Computed values

We ran PBEsol on Sn2GeW3O15 (Cm) and found that its avg. distance from Sn to its 5 NNs is 2.052 Å and its avg. distance from Ge to its 5 NNs is 1.889 Å.